β-Si3N4(0001) termination carrying 6.0 NH2 + 6.0 NH per nm², surface N atom (bonded to 2 H and Si, and to Hf of the adsorbate; donating an H bond to N; 0.1 Å above the adsorbate-free surface's top heavy atom; one of 3 alike) beside the adsorbed product of the step N-H* + Hf(OMe)4 → N-Hf(OMe)3* + MeOH, coverage 0.67 per nm² | r2SCAN ΔSCF on r2SCAN+rVV10 geometries (remark: its lab check passed, but had no case like this; the product may have lower forms) | N 1s core-level binding energy (CLBE, from the surface's pre-adsorption vacuum level, aligned to one measured peak): 402.22 eV | N 1s core-level shift with respect to the substrate line: 1.80 eV | N 1s initial-state shift vs. the substrate line: 1.04 eV | N 1s XPS shift due to final-state effects, measured from the substrate's own peak: 0.76 eV
(101)-oriented α-cristobalite SiO2 with a single-silanol surface concentration of 4.9 × 10¹⁴ cm⁻², N atom (in C8H21HfN2; bonded to 2 C and Hf; one of 2 alike) of the adsorbed product of the step O-Hf(NEt2)3* → O-HfH(NEt2)2* + EtN=CHMe (earlier: Hf(NEt2)4 binds at O-H and loses NEt2 as HNEt2), coverage 0.61 per nm² | r2SCAN ΔSCF on r2SCAN+rVV10 geometries (remark: its lab check passed, but had no case like this; the product may have lower forms) | N 1s core-level binding energy (CLBE, from the surface's pre-adsorption vacuum level, aligned to one measured peak): 402.65 eV